{"formula": "ZrFe₄Si₂", "sg": "Pnnm, orthorhombic", "xc": "r2SCAN", "per-atom electron population of the occupied Zr(4d) states": 3.2, "occupied Zr 4d band centre relative to EF [eV]": -2.56, "per-atom electron population of the occupied Fe(3d) states": 6.8, "occupied Fe 3d band centre relative to EF [eV]": -2.60, "per-atom electron population of the occupied Si(3p) states": 3.2, "occupied Si 3p band centre relative to EF [eV]": -3.92}
{"formula": "AgPdTe", "sg": "F-43m, cubic", "xc": "r2SCAN", "wavelength at the reflectance minimum [nm]": 620, "reflectance R(λ_dip) [%]": 13}